DFT results

Formula & Space group & Functional & Remark & Top optical phonon [cm⁻¹] \\
\hline
In2(CN2)3 & C2/m & r²SCAN+rVV10 & without LO-TO splitting & 2109 \\
K2MgTiO4 & P2/m & HSE06 & without LO-TO splitting & 631 \\
Cs2S3 & Cmc21 & r²SCAN+rVV10 & without LO-TO splitting & 464 \\
tungsten(V) oxytribromide (WOBr$_{3}$) & Immm & r2SCAN & without LO-TO splitting & 455 \\
hafnium zirconate (HfZrO$_{4}$) & Pm & r2SCAN & without LO-TO splitting & 675 \\
FeRuP$_{4}$ & P2$_{1}$/c & r2SCAN & without LO-TO splitting & 502 \\
NaTl$_{2}$GaF$_{6}$ & Fm$\bar{3}$m & r2SCAN & without LO-TO splitting & 524 \\
Na$_{5}$AgGe$_{2}$S$_{7}$ & C2/c & r2SCAN & without LO-TO splitting & 416 \\